When La7Pt4Au in Cm is calculated with r2SCAN, the zz component of the Au electric-field-gradient tensor in its principal axis system is -13.5 ×10²¹ V/m², the ηQ(Au) is 0.25, the magnitude of CQ(Au) is 179 MHz and the highest nuclear quadrupole resonance frequency of gold is 90.5 MHz.